First-principles data

Task: estimate the HSE06 on r2SCAN geometries result for an O atom (bonded to 1 In and 3 Zn; 3.95 Å from the defect) at interstitial H (charge -1; as a hydroxyl; nearest metals Zn at 2.4 Å, Zn at 2.4 Å, Ga at 2.5 Å, In at 2.9 Å and Ga at 2.9 Å) in amorphous InGaZnO4 of low density (5.53 g/cm³) (remark: such values missed their lab check; a learned potential made the glass; metals trap two of the electrons, and in HSE06 such forms are almost never as stable as charge +1; includes a lasting rearrangement of the glass; the sign means little, as η is near 1).
Answer: C_Q(¹⁷O) -2.42 MHz

Q: What does HSE06-D3//r2SCAN+rVV10 give for CH2F2 adsorbed on silanol-terminated α-quartz SiO2(0001), 9.7 geminal Si–OH nm⁻² (molecular adsorption, coverage 0.70 nm⁻²) (remark: the same calculation in r2SCAN+rVV10 missed its lab check)?
A: The binding energy to the surface (negative if bound) is -0.20 eV.